First-principles data

| crystal | symmetry | case | method | remark | substitution energy E_sub [eV] |
|---|---|---|---|---|---|
| wurtz-stannite Ag₂CdSiS₄ | - | Pb dopant on an Ag site (Pb_Ag), site fraction 1/8 | HSE06 | - | 1.58 |
| Sr2Au4InSn3 | C222 | Pt substituting for Au (site 2 of 3), 1 in 12 | mBEEF | doubtful: it includes the strain energy of another functional's geometry | -0.36 |